{"compound": "bare a-InGaZnO4 surface", "system": "surface Ga atom (bonded to 3 O, and to N of the adsorbate; 1.1 Å below the adsorbate-free surface's top heavy atom) beside reacted SiH3(NiPr2) (split into C6H16NSi (on Ga and O) and H (on Zn)), coverage 0.86 per nm²", "method": "PBEsol ΔSCF on r²SCAN+rVV10 geometries", "remark": "its lab check passed, but had no case like this; one small patch, and a learned potential made the glass; other products may be lower", "Ga 2p3/2 binding energy shift relative to the substrate peak [eV]": 1.00}